Simulation summary

| crystal | symmetry | theory | mass per unit volume [g/cc] | energy above the convex hull of competing phases [meV atom⁻¹] | E_coh [eV per atom] |
|---|---|---|---|---|---|
| LaAuO2 | P2/c | r2SCAN | 8.36 | 101 | 5.59 |